Calculated properties

Al4 Cu1 Pt1 (001) surface (C2/m), 7.0 Å thick / PBEsol / electronic density of states near the Fermi level (within about 0.2 eV) 0.424 states/eV per atom
MgTi2Pt2 (P4/mbm) / r2SCAN / electronic density of states near the Fermi level (within about 0.2 eV) 0.517 states/eV per atom
Ca1 Pt3 Sc2 (101) surface (P4/mmm), 12.4 Å thick / MS-B86bl (remark: doubtful) / electronic density of states near the Fermi level (within about 0.2 eV) 0.601 states/eV per atom
La3 Pd1 Zn1, slab cut parallel to the (110) plane, around 10 Å in thickness, indices relative to the ordered structure's axes / r2SCAN / electronic density of states near the Fermi level (within about 0.2 eV) 0.901 states/eV per atom
Ti2Co3Al (Cmmm) / r2SCAN / electronic density of states near the Fermi level (within about 0.2 eV) 0.327 states/eV per atom / degree of spin polarisation around E$_F$ 93.11 % / maximum spin magnetic moment on a single atom 1.161 Bohr magnetons
Co1 In2 Ni1 Sb2, slab cut parallel to the (11-20) plane, roughly 9 Å in thickness, a {110} face of the cubic parent, outermost cobalt substituted with silver / HSE06 / electronic density of states near the Fermi level (within about 0.2 eV) 0.265 states/eV per atom
Co1 Rh4 (110) surface (I4/m), 8.3 Å thick / r2SCAN+rVV10 / electronic density of states near the Fermi level (within about 0.2 eV) 1.386 states/eV per atom / degree of spin polarisation around E$_F$ -12.16 % / maximum spin magnetic moment on a single atom 2.298 Bohr magnetons
Ca1 Ga2 Ni2, slab cut parallel to the (100) plane, ~8 Å thick, outermost Ca replaced by Eu / r2SCAN / electronic density of states near the Fermi level (within about 0.2 eV) 0.681 states/eV per atom / degree of spin polarisation around E$_F$ 16.74 % / maximum spin magnetic moment on a single atom 6.873 Bohr magnetons